Simulation summary

Within r2SCAN, SrZrGe2O7 in P21/c, monoclinic is found to have a bulk modulus B of 88 GPa. Ti3GeO8 in P2/m, monoclinic was studied in PBE0, where its ΔHf equals -2.82 eV per atom. Within HSE06, AlPO4 (aluminum phosphate) in P21, monoclinic is found to have a calculated Eg of 7.34 eV. Measurements on AlPO4 (phase not stated) find an optical gap of 8.1 eV. SrLaPt in Pmmn, orthorhombic was studied in r²SCAN+rVV10, where its calculated Eg equals 0.00 eV. Within r²SCAN+rVV10, the (0 1 0) facet of HfCd7Sb16 in I222, orthorhombic is found to have an ionisation energy of 4.28 eV. Within r2SCAN, LaNi12B6 in Cmc21, orthorhombic is found to have a G of 101 GPa and a Young's modulus of 261 GPa. Within r²SCAN+rVV10, Bi24RhSb7S48 in P1, triclinic is found to have a G of 9 GPa and a Young's modulus of 25 GPa. Within r2SCAN, the (1 1 0) facet of CaNiGe2O6 in C2/c, monoclinic is found to have an ionisation energy of 6.55 eV. Within PBEsol, ThGe2 (thorium digermanide) in Cmmm, orthorhombic is found to have a ΔHf of -0.66 eV per atom. The (1 0 0) facet of TiOF (titanium(III) oxyfluoride) in P42/m, tetragonal was studied in r2SCAN, where its ionisation energy equals 4.22 eV. Within HSE06, PdPt15Se16 in Fmmm, orthorhombic is found to have a calculated Eg of 0.81 eV. Within r²SCAN+rVV10, CoPSe (cobalt phosphoselenide) in Pbca, orthorhombic is found to have a G of 116 GPa and a Young's modulus of 275 GPa. Al2VO5 in Cmcm was studied in HSE06, where its calculated minimum direct energy gap equals 2.27 eV. Within r²SCAN+rVV10, the (103) surface of Ti6ON2 in P42/mnm is found to have a specific surface energy of 2.80 J/m². The (1 2 1) facet of orthorhombic yttrium orthoaluminate was studied in r2SCAN, where its ionisation energy equals 6.65 eV. Within HSEsol, SrGa2Te4 in Cccm is found to have a magnetic moment per atom of 0.00 μB/atom.